{"formula": "reaction cyclo[C(CH2CH3)CH2CH2CHCH]* → EtCpH* + H* on Ru(10-11)", "case": "EtCpH: 1-ethylcyclopentadiene", "xc": "harmonic transition-state theory on rev-vdW-DF2", "remark": "this method missed its lab check on barriers", "log10 of the forward rate constant in s⁻¹ (200 °C)": 12.7, "log10 of the forward rate constant in s⁻¹ (300 °C)": 12.8, "log10 of the forward rate constant in s⁻¹ (400 °C)": 12.9, "log10 of the backward rate constant in s⁻¹ (300 °C, per site at unit coverages)": 6.7}